First-principles data

Calculations on L10 NiFe (-1.5% biaxial strain in the (001) plane) with EAM (force field) (remark: without LO-TO splitting) yield a highest optical phonon frequency at Γ of 501 cm-1.
With PET-OMat-S (machine-learned potential), we obtain for Ag1 Cu1 Ni4 Sn2 in R3m a formation enthalpy of 0.0 eV per atom.